First-principles data

Calculations on Ag3AuAl4 [I4mm, no. 107] with r²SCAN yield a mean density of states in a window of roughly ±0.4 eV centred on E_F of 0.236 states/eV per atom and a maximum zone-centre vibrational frequency of the computational cell of 308.5 cm^-1.
Calculations on NaSnH [P21/m, no. 11] with r²SCAN yield a mean distance between the sodium site and the 3 closest atoms of 2.466 Å.
Calculations on TiIr2In [I4/mmm] (on the lattice of HfIr2In) with HSE06 yield a mean density of states in a window of roughly ±0.2 eV centred on E_F of 0.233 states/eV per atom and an average Fermi velocity of 8.238 10⁵ m/s.
With r²SCAN, we obtain for orthorhombic PdSi (-2% equibiaxial strain in (001)) a mean density of states in a window of roughly ±0.2 eV centred on E_F of 0.267 states/eV per atom, a strain energy of 8.553 meV atom⁻¹ and an average in-plane stress (tensile positive) of -4.697 GPa.
With ωB97X, we obtain for ordered GaAs0.25Sb0.75 [Pmm2, no. 25] a calculated band-gap energy of 4.6 eV. Experiment gives GaAs0.25Sb0.75 (alloy, F-43m) a band gap of 0.68 eV (polycrystal, 300 K, optical).
Calculations on CrPt2 [Immm, no. 71] with PBEsol (remark: not the ground state; doubtful) yield a V/N of 14 A^3/atom.
Calculations on CdMgZn3S2Te3 [Cm] with PET-OMAD-S+D3(BJ) (machine-learned potential) yield a V/N of 25 A^3/atom.
With HSE12s, we obtain for ordered CdS0.2Te0.8 [Imm2, no. 44] a V/N of 33 A^3/atom.
Calculations on GdY5Ag4Al2 [I4/mmm, no. 139] with r²SCAN yield a calculated band-gap energy of 0.0 eV.
With HSE06, we obtain for Ta2Nb2AsN3 [Pmm2, no. 25] a calculated band-gap energy of 0.4 eV.
With r²SCAN, we obtain for BaSrCrTaO6 [F-43m, no. 216] (pressurized to 8 GPa) (remark: not the ground state) a V/N of 12 A^3/atom.
Calculations on In2GaP2Sb [I-4m2, no. 119] (pressurized to 2 GPa) with GW (G₀W₀@HSE06) yield a calculated minimum direct energy gap of 1.113 eV.
Calculations on Mg3Ca [Pm-3m, no. 221] with rMS-RPBEl yield a mean density of states in a window of roughly ±0.2 eV centred on E_F of 0.608 states/eV per atom.
Calculations on YHBr2 [P63/mmc, no. 194] (+1.2% equibiaxial strain in (0001)) with PET-MAD-S 1.6+D3(BJ) (machine-learned potential) yield a lowest Γ-point phonon frequency excluding acoustic modes (imaginary reported as negative) of 19.40 cm^-1.
Calculations on LaSc2NSe2 [P-3m1] with PBEsol yield a lowest Γ-point phonon frequency excluding acoustic modes (imaginary reported as negative) of 96.29 cm^-1.
Calculations on RbK3Na2As2 [P3m1, no. 156] with r2SCAN+SOC yield a formation energy from the elements of -0.5 eV per atom.
With HSEsol, we obtain for Ag2AsS3 [Imm2, no. 44] (remark: doubtful: it relaxed to a cell whose proportions differ from the given one's by over 8%) a V/N of 22 A^3/atom.
With WC, we obtain for Ag2AsGaO4 [P-3m1, no. 164] (with the lattice vectors of Ag2InGaO4) a calculated band-gap energy of 0.3 eV.
With rVV10, we obtain for BiSb3Se4Te2 [Cm, no. 8] (remark: without LO-TO splitting) a highest phonon wavenumber at q = 0 (without LO–TO splitting) of 171 cm^-1.
Calculations on MgSe [R3m] (+3% uniaxial strain along [1-100]) with r²SCAN yield a V/N of 27 A^3/atom.
Calculations on Mg2CdZn3Te6 [P3m1, no. 156] with r²SCAN yield a formation energy from the elements of -0.5 eV per atom.
Calculations on AgMg2GaSe4 [I-42m, no. 121] with PBEsol yield a θ_D from elastic constants of 217.8 K.
Calculations on HfZrTi2N4 [Pmm2, no. 25] with HSE06 yield a mean density of states in a window of roughly ±0.2 eV centred on E_F of 0.204 states/eV per atom.
With HSE06, we obtain for ordered Sn0.3Si0.7 [R3m, no. 160] (with the lattice vectors of Ge3Si7) a calculated band-gap energy of 0.0 eV.